First-principles data

B2 P1 Sb1 (space group Pmc2₁)
functional: r2SCAN meta-GGA
ΔHf: 0.02 eV/atom

ordered Zn₀.₅Cd₀.₅S (space group P4/mmm), 1/1 superlattice
functional: DFT-LDA
DOS near EF (about ±0.4 eV): 0.251 states/eV per atom

Co1 Cr6 Rh1 (space group Pm-3), 1/1 superlattice
functional: MACE-MPA-0 (machine-learned potential)
ΔHf: 0.07 eV/atom

ordered In₂Se₀.₅S₀.₅ (space group R-3m), 2/2 superlattice
functional: DFT (PBEsol)
V/N: 25.3 Å^3/atom

Al1 Au2 Mg1 (space group P6₃/mmc)
functional: PET-OMAD-S (machine-learned potential)
bulk modulus B: 105 GPa

Co2 Ir1 Ni2 (space group P4/n), 2/2 superlattice
functional: DFT (PBEsol)
ΔHf: 0.02 eV/atom

Co1 Fe1 Mg1 Nb1 (space group P4/nmm), 1/1 superlattice
functional: r2SCAN meta-GGA
θD from elastic constants: 525.5 K

Pb1 S1 Se1 (space group P4/mbm), 1/1 superlattice
functional: DFT (PBEsol)
calculated VBM–CBM gap: 0.00 eV

C2 Hf1 N2 Ta1 Ti2 (space group C2/m), 2/2 superlattice
functional: DFT (PBEsol)
calculated VBM–CBM gap: 0.00 eV

tantalum(IV) selenide (TaSe₂), isolated sheet, parallel-stacked bilayer, Se on top of Se
functional: rVV10
DOS near EF (about ±0.2 eV): 0.594 states/eV per atom
interlayer binding energy of the bilayer: 0.335 J m-2

NbAsP (space group Cm)
functional: r2SCAN+SOC
ΔHf: -0.68 eV/atom

As1 P1 S2 U2 (space group P4/nmm), 1/1 superlattice
functional: HSE06 hybrid DFT
DOS near EF (about ±0.4 eV): 0.359 states/eV per atom
spin polarization around the Fermi energy: 40.46 %
largest atomic spin magnetic moment: 2.239 μB

CoCuAuNi2 (space group Pmn21), 2 + 2 superlattice
functional: DFT (PBEsol)
V/N: 12.0 Å^3/atom

TaNbCSe2, sheet, two layers, parallel, Se over Nb
functional: r2SCAN+D3(BJ)
remark: doubtful
DOS near EF (about ±0.2 eV): 0.226 states/eV per atom

ordered Ta₀.₅Nb₀.₅VCr (space group P-4m2), 2/2 superlattice
functional: revTPSS
DOS near EF (about ±0.4 eV): 0.627 states/eV per atom

Pt1 Ti2 (space group I4/mmm)
functional: PET-OMat-S (machine-learned potential)
ΔHf: -0.70 eV/atom

Co1 Fe2 Ni1 Pt2 (space group P4mm)
functional: DFT (PBEsol)
DOS near EF (about ±0.4 eV): 1.019 states/eV per atom
spin polarization around the Fermi energy: -55.79 %
largest atomic spin magnetic moment: 2.853 μB

Cu1 In1 V1 (space group P4/nmm)
functional: PBEsol+DMFT
largest long-lived d-shell local moment in the paramagnetic state: 0.306 μB
maximum instantaneous local moment of a d shell: 1.941 μB
ratio of the quasiparticle effective mass to the band mass: 1.284

Al1 Cd1 Pd2 (space group Fm-3m)
functional: HSE06 hybrid DFT
DOS near EF (about ±0.4 eV): 0.298 states/eV per atom

ordered Mg₀.₅Cd₀.₅At₂ (space group I-4), 1/1 superlattice
functional: MN15-L
average electron effective mass: 0.23 m0

Ba1 Ge1 Pd1 Ru1 Si1 (space group C222), 1/1 superlattice
functional: DFT (PBEsol)
optical reflectance for 589 nm light: 47.24 %
refractive index n (λ = 589 nm): 2.959
extinction coefficient k at 589 nm: 2.600
refractive index n (λ = 193 nm): 1.776
extinction coefficient k at 193 nm: 1.605

chromium thiochloride (CrSCl), isolated sheet, parallel-stacked bilayer, Cl on top of Cl
functional: HISS
remark: doubtful
valence band maximum below the vacuum level: 8.50 eV

B3 C2 Er2 (space group Cmmm)
functional: DFT (PBEsol)
net spin moment: 0.76 μB per atom

Fe3Pd4Ni (space group I4/mmm)
functional: DFT (PBEsol)
ΔHf: -0.04 eV/atom